Relaxed structures from a DFT study of the ligand transfer F* + TiCl4 → Cl* + TiFCl3, which hands Cl to a top Al atom (originally bonded to 5 F) on amorphous AlF3

They can include metastable forms and reference structures, such as a clean host or a free molecule. Learned potentials proposed many of the starting structures, and made any amorphous part.

A slab (Al26Cl4F78Ti), relaxed in r2SCAN+rVV10 with the first 46 atoms held:
109
Lattice="11.8 0 0 0 11.8 0 0 0 27.5" pbc="T T F"
F 4.232 4.825 6
F 7.532 1.779 6.13
F 10.342 5.325 6.443
F 2.016 9.974 6.829
F 7.903 9.888 6.899
Al 4.697 4.267 7.444
F 6.122 3.341 7.53
Al 11.364 5.458 7.707
F 3.71 11.646 7.723
Al 7.35 1.844 7.753
F 1.009 4.67 7.779
F 11.747 7.155 7.963
F 8.115 0.281 8.149
F 3.412 3.431 8.271
Al 2.283 10.611 8.316
F 5.844 1.202 8.478
F 8.47 3.032 8.482
Al 7.776 10.323 8.475
F 5.192 5.487 8.572
F 8.336 5.902 8.649
F 10.634 9.55 8.709
F 6.002 10.549 8.81
F 1.229 0.101 8.916
F 10.462 4.67 9.047
F 7.917 8.578 9.028
F 1.334 9.37 9.172
Al 4.735 11.797 9.189
F 10.519 0.716 9.45
Al 11.653 8.364 9.37
F 3.644 1.397 9.634
Al 8.75 4.389 9.651
F 3.485 10.546 9.693
F 10.215 7.314 9.765
F 1.349 2.265 10.023
F 6.98 4.283 10.031
F 1.316 7.132 9.981
Al 8.42 7.184 9.966
Al 3.026 3.008 10.056
Al 0.193 0.911 10.196
F 8.186 10.702 10.195
F 4.612 3.821 10.345
F 2.213 4.594 10.252
F 6.625 6.798 10.317
F 7.722 1.379 10.414
Al 5.566 5.362 10.387
F 4.015 6.357 10.532
F 5.328 0.183 10.874
F 8.838 5.692 10.895
F 9.282 3.354 11.014
Al 2.309 6.211 11.139
F 11.452 8.992 11.114
F 0.513 11.393 11.333
Al 8.425 0.21 11.387
F 8.623 8.215 11.443
F 11.19 1.87 11.511
F 3.237 2.454 11.771
F 0.731 5.875 11.888
F 9.884 11.088 11.885
F 5.322 9.764 12.044
F 5.822 5.05 12.154
F 2.476 7.591 12.28
Al 11.388 10.181 12.434
F 3.054 5.164 12.509
F 7.112 11.572 12.494
F 3.441 11.669 12.539
F 8.935 1.439 12.615
Al 10.043 2.815 12.577
F 11.105 4.201 12.561
F 5.279 7.357 12.634
Al 5.291 11.478 12.593
F 10.207 6.662 12.776
F 7.617 6.555 12.898
F 1.347 1.712 13.017
F 1.114 9.511 13.059
Al 8.867 7.846 13.181
Al 3.155 1.521 13.297
F 4.985 1.287 13.41
Al 11.629 5.704 13.384
F 10.155 9.127 13.371
F 7.424 8.932 13.534
Al 6.06 6.065 13.637
Al 5.525 8.856 13.608
F 8.97 3.857 13.707
F 11.587 11.412 13.8
F 3.765 8.897 13.949
F 10.931 2.127 14.007
F 0.51 7.217 13.988
Al 2.06 8.229 13.98
F 3.235 3.121 14.168
F 1.202 4.73 14.168
F 5.523 10.589 14.19
Al 2.968 4.907 14.254
F 4.719 5.178 14.404
Al 0.526 1.06 14.476
F 2.394 0.716 14.721
F 7.116 5.138 14.737
F 2.79 6.636 14.657
F 10.674 5.29 14.822
F 8.903 6.998 14.827
F 5.891 7.517 14.813
Al 8.894 5.148 15.004
F 1.739 8.915 15.472
F 0.291 1.23 16.092
F 8.875 4.64 16.564
Cl 2.875 4.426 16.68
Cl 0.313 6.881 17.38
Cl 3.797 7.819 17.638
Ti 2.314 6.278 17.873
Cl 2.339 5.627 19.928

A slab (Al26Cl4F78Ti), relaxed in r2SCAN+rVV10 with the first 46 atoms held:
109
Lattice="11.8 0 0 0 11.8 0 0 0 27.5" pbc="T T F"
F 4.232 4.825 6
F 7.532 1.779 6.13
F 10.342 5.325 6.443
F 2.016 9.974 6.829
F 7.903 9.888 6.899
Al 4.697 4.267 7.444
F 6.122 3.341 7.53
Al 11.364 5.458 7.707
F 3.71 11.646 7.723
Al 7.35 1.844 7.753
F 1.009 4.67 7.779
F 11.747 7.155 7.963
F 8.115 0.281 8.149
F 3.412 3.431 8.271
Al 2.283 10.611 8.316
F 5.844 1.202 8.478
F 8.47 3.032 8.482
Al 7.776 10.323 8.475
F 5.192 5.487 8.572
F 8.336 5.902 8.649
F 10.634 9.55 8.709
F 6.002 10.549 8.81
F 1.229 0.101 8.916
F 10.462 4.67 9.047
F 7.917 8.578 9.028
F 1.334 9.37 9.172
Al 4.735 11.797 9.189
F 10.519 0.716 9.45
Al 11.653 8.364 9.37
F 3.644 1.397 9.634
Al 8.75 4.389 9.651
F 3.485 10.546 9.693
F 10.215 7.314 9.765
F 1.349 2.265 10.023
F 6.98 4.283 10.031
F 1.316 7.132 9.981
Al 8.42 7.184 9.966
Al 3.026 3.008 10.056
Al 0.193 0.911 10.196
F 8.186 10.702 10.195
F 4.612 3.821 10.345
F 2.213 4.594 10.252
F 6.625 6.798 10.317
F 7.722 1.379 10.414
Al 5.566 5.362 10.387
F 4.015 6.357 10.532
F 5.331 0.184 10.873
F 8.838 5.692 10.895
F 9.285 3.354 11.013
Al 2.308 6.215 11.14
F 11.453 8.993 11.115
F 0.514 11.394 11.335
Al 8.427 0.209 11.386
F 8.625 8.216 11.443
F 11.193 1.871 11.511
F 3.238 2.455 11.771
F 0.733 5.872 11.895
F 9.886 11.087 11.887
F 5.325 9.765 12.042
F 5.815 5.049 12.156
F 2.47 7.593 12.28
Al 11.391 10.178 12.439
F 3.062 5.156 12.501
F 7.114 11.573 12.494
F 3.445 11.671 12.54
F 8.937 1.439 12.613
Al 10.047 2.813 12.575
F 11.105 4.201 12.567
F 5.271 7.358 12.632
Al 5.293 11.478 12.59
F 10.204 6.658 12.784
F 7.611 6.56 12.891
F 1.349 1.712 13.019
F 1.108 9.504 13.072
Al 8.864 7.846 13.181
Al 3.157 1.523 13.296
F 4.989 1.291 13.407
Al 11.63 5.704 13.392
F 10.15 9.125 13.373
F 7.42 8.931 13.537
Al 6.056 6.069 13.63
Al 5.519 8.858 13.607
F 8.969 3.851 13.703
F 11.589 11.413 13.804
F 3.764 8.908 13.942
F 10.932 2.125 14.007
F 0.511 7.209 14.002
Al 2.063 8.221 14.002
F 3.235 3.126 14.166
F 1.205 4.725 14.171
Al 2.966 4.912 14.241
F 5.525 10.594 14.188
F 4.726 5.161 14.422
Al 0.53 1.062 14.478
F 2.816 6.634 14.621
F 2.403 0.719 14.723
F 7.115 5.131 14.716
F 10.671 5.283 14.833
F 8.892 6.987 14.828
F 5.888 7.512 14.809
Al 8.894 5.14 14.997
F 1.749 8.903 15.491
F 0.305 1.251 16.093
Cl 5.79 2.57 16.399
F 8.833 4.601 16.548
Cl 2.758 4.514 16.707
Ti 4.781 4.05 17.598
Cl 5.925 5.865 17.724
Cl 4.423 3.277 19.576

A slab (Al26Cl4F78Ti), relaxed in r2SCAN+rVV10 with the first 46 atoms held:
109
Lattice="11.8 0 0 0 11.8 0 0 0 27.5" pbc="T T F"
F 4.232 4.825 6
F 7.532 1.779 6.13
F 10.342 5.325 6.443
F 2.016 9.974 6.829
F 7.903 9.888 6.899
Al 4.697 4.267 7.444
F 6.122 3.341 7.53
Al 11.364 5.458 7.707
F 3.71 11.646 7.723
Al 7.35 1.844 7.753
F 1.009 4.67 7.779
F 11.747 7.155 7.963
F 8.115 0.281 8.149
F 3.412 3.431 8.271
Al 2.283 10.611 8.316
F 5.844 1.202 8.478
F 8.47 3.032 8.482
Al 7.776 10.323 8.475
F 5.192 5.487 8.572
F 8.336 5.902 8.649
F 10.634 9.55 8.709
F 6.002 10.549 8.81
F 1.229 0.101 8.916
F 10.462 4.67 9.047
F 7.917 8.578 9.028
F 1.334 9.37 9.172
Al 4.735 11.797 9.189
F 10.519 0.716 9.45
Al 11.653 8.364 9.37
F 3.644 1.397 9.634
Al 8.75 4.389 9.651
F 3.485 10.546 9.693
F 10.215 7.314 9.765
F 1.349 2.265 10.023
F 6.98 4.283 10.031
F 1.316 7.132 9.981
Al 8.42 7.184 9.966
Al 3.026 3.008 10.056
Al 0.193 0.911 10.196
F 8.186 10.702 10.195
F 4.612 3.821 10.345
F 2.213 4.594 10.252
F 6.625 6.798 10.317
F 7.722 1.379 10.414
Al 5.566 5.362 10.387
F 4.015 6.357 10.532
F 5.33 0.185 10.874
F 8.838 5.692 10.895
F 9.285 3.354 11.013
Al 2.308 6.215 11.141
F 11.453 8.992 11.114
F 0.514 11.393 11.334
Al 8.427 0.21 11.386
F 8.625 8.216 11.443
F 11.193 1.871 11.51
F 3.237 2.455 11.772
F 0.733 5.872 11.896
F 9.886 11.087 11.886
F 5.325 9.766 12.042
F 5.815 5.049 12.156
F 2.471 7.593 12.28
Al 11.391 10.177 12.438
F 3.062 5.157 12.501
F 7.114 11.574 12.494
F 3.444 11.671 12.542
F 8.937 1.439 12.613
Al 10.047 2.813 12.575
F 11.106 4.201 12.568
F 5.271 7.358 12.631
Al 5.293 11.48 12.591
F 10.204 6.658 12.784
F 7.612 6.561 12.89
F 1.349 1.71 13.018
F 1.108 9.503 13.072
Al 8.865 7.846 13.181
Al 3.157 1.524 13.298
F 4.989 1.292 13.408
Al 11.631 5.704 13.393
F 10.151 9.125 13.372
F 7.421 8.931 13.536
Al 6.057 6.07 13.63
Al 5.52 8.859 13.607
F 8.97 3.851 13.703
F 11.588 11.413 13.803
F 3.764 8.908 13.942
F 10.932 2.125 14.006
F 0.512 7.209 14.003
Al 2.063 8.221 14.002
F 3.235 3.126 14.167
F 1.205 4.725 14.173
Al 2.967 4.913 14.241
F 5.526 10.594 14.189
F 4.726 5.162 14.422
Al 0.528 1.06 14.478
F 2.816 6.634 14.623
F 2.402 0.723 14.726
F 7.116 5.131 14.714
F 10.672 5.284 14.833
F 8.892 6.987 14.828
F 5.888 7.513 14.808
Al 8.894 5.141 14.996
F 1.749 8.904 15.491
F 0.296 1.242 16.092
Cl 5.805 2.58 16.395
F 8.833 4.601 16.547
Cl 2.769 4.512 16.711
Ti 4.801 4.065 17.593
Cl 5.934 5.887 17.704
Cl 4.471 3.305 19.581
